DFT results

transition-state theory on r2SCAN+rVV10 gives the reaction Ge2H6(g) → GeH3* + GeH3* (dissociative adsorption) at the two atoms of one dimer (bare Si and bare Si) on Si0.5Ge0.5(001)-(2×1):H, with the reaction site excluded from the H coverage (lateral cell area of 2.46 nm²) (remark: this method missed its lab check on barriers; a lower path may exist; one random arrangement of the alloy) a base-10 logarithm of the rate constant (s⁻¹) at 800 °C, with the adsorbed state as the initial state of 9.3 and a base-10 logarithm of the rate constant (s⁻¹) at 1000 °C, with the adsorbed state as the initial state of 9.8.